rhombohedral Na2TlSbBr6 (R3)
functional: r2SCAN+rVV10
field gradient Vzz (Tl): 3.23 ×10²¹ V/m²
field gradient's asymmetry (Tl): 0.00
field gradient Vzz (Sb): -1.13 ×10²¹ V/m²
field gradient's asymmetry (Sb): 0.00
quadrupole coupling size (Sb): 14.8 MHz
highest NQR line (Sb): 4.44 MHz

CsK3Br4 (Cmmm)
functional: r2SCAN+rVV10
field gradient Vzz (Cs): 2.49 ×10²¹ V/m²
field gradient's asymmetry (Cs): 0.79
quadrupole coupling size (Cs): 0.207 MHz
highest NQR line (Cs): 0.041 MHz

monoclinic Hf8ON2 (C2/m)
functional: r2SCAN
field gradient Vzz (O): -1.23 ×10²¹ V/m²
field gradient's asymmetry (O): 0.43
quadrupole coupling size (O): 0.762 MHz
highest NQR line (O): 0.221 MHz
field gradient Vzz (N): 2.71 ×10²¹ V/m²
field gradient's asymmetry (N): 0.39

rhombohedral SrCa2Ag2Al7 (R-3m)
functional: r2SCAN
field gradient Vzz (Sr): 4.13 ×10²¹ V/m²
field gradient's asymmetry (Sr): 0.00
quadrupole coupling size (Sr): 30.5 MHz
highest NQR line (Sr): 5.08 MHz
field gradient Vzz (Ca): -0.09 ×10²¹ V/m²
field gradient's asymmetry (Ca): 0.00

CaSn(PO4)2 (C2/c)
functional: r2SCAN
field gradient Vzz (Ca): -3.14 ×10²¹ V/m²
field gradient's asymmetry (Ca): 0.69
quadrupole coupling size (Ca): 3.10 MHz
highest NQR line (Ca): 0.631 MHz
field gradient Vzz (Sn): -7.17 ×10²¹ V/m²
field gradient's asymmetry (Sn): 0.57

LiCaHg (Cmcm)
functional: r2SCAN
field gradient Vzz (Li): 0.13 ×10²¹ V/m²
field gradient's asymmetry (Li): 0.13
quadrupole coupling size (Li): 0.124 MHz
highest NQR line (Li): 0.062 MHz
field gradient Vzz (Ca): -0.90 ×10²¹ V/m²
field gradient's asymmetry (Ca): 0.21

orthorhombic YAgUS4 (Imma)
functional: r2SCAN+rVV10
field gradient Vzz (Ag): -1.13 ×10²¹ V/m²
field gradient's asymmetry (Ag): 0.87
field gradient Vzz (Y): 1.60 ×10²¹ V/m²
field gradient's asymmetry (Y): 0.49

monoclinic Mn4RhS8 (C2/m)
functional: r2SCAN
field gradient Vzz (Rh): -1.78 ×10²¹ V/m²
field gradient's asymmetry (Rh): 0.91

monoclinic TiV6Cr2 (C2/m)
functional: r2SCAN
field gradient Vzz (Ti): -1.90 ×10²¹ V/m²
field gradient's asymmetry (Ti): 1
quadrupole coupling size (Ti): 11.4 MHz
highest NQR line (Ti): 2.17 MHz
field gradient Vzz (Cr): -0.91 ×10²¹ V/m²
field gradient's asymmetry (Cr): 0.96

hexagonal Sc3Zr3PdTe2 (P-62m)
functional: r2SCAN
field gradient Vzz (Sc): -2.65 ×10²¹ V/m²
field gradient's asymmetry (Sc): 0.10
quadrupole coupling size (Sc): 14.1 MHz
highest NQR line (Sc): 3.02 MHz
field gradient Vzz (Zr): -5.21 ×10²¹ V/m²
field gradient's asymmetry (Zr): 0.82

tetragonal CaPd4Si3 (P4/mmm)
functional: r2SCAN
field gradient Vzz (Ca): -0.41 ×10²¹ V/m²
field gradient's asymmetry (Ca): 0.00
quadrupole coupling size (Ca): 0.401 MHz
highest NQR line (Ca): 0.086 MHz
field gradient Vzz (Pd): 0.83 ×10²¹ V/m²
field gradient's asymmetry (Pd): 0.35

tetragonal VMnRuAl (P4mm)
functional: r2SCAN
field gradient Vzz (Al): -0.97 ×10²¹ V/m²
field gradient's asymmetry (Al): 0.00
quadrupole coupling size (Al): 3.44 MHz
highest NQR line (Al): 1.03 MHz

RaSrPdO2F2 (I4mm)
functional: r2SCAN
field gradient Vzz (O): 16.4 ×10²¹ V/m²
field gradient's asymmetry (O): 0.19
quadrupole coupling size (O): 10.2 MHz
highest NQR line (O): 3.03 MHz
field gradient Vzz (F): -1.31 ×10²¹ V/m²
field gradient's asymmetry (F): 0.61

Tb3AlC (Pm-3m)
functional: r2SCAN
field gradient Vzz (Al): 0.00 ×10²¹ V/m²
field gradient Vzz (C): 0.00 ×10²¹ V/m²

monoclinic K2Li2PuS4 (C2/m)
functional: r2SCAN
field gradient Vzz (K): -0.67 ×10²¹ V/m²
field gradient's asymmetry (K): 0.23
quadrupole coupling size (K): 0.981 MHz
highest NQR line (K): 0.495 MHz
field gradient Vzz (Li): -0.034 ×10²¹ V/m²
field gradient's asymmetry (Li): 0.64

cubic Au3ZrTe4 (P-43m)
functional: r2SCAN+rVV10
field gradient Vzz (Zr): 0.00 ×10²¹ V/m²
field gradient Vzz (Te): -25.0 ×10²¹ V/m²
field gradient's asymmetry (Te): 0.00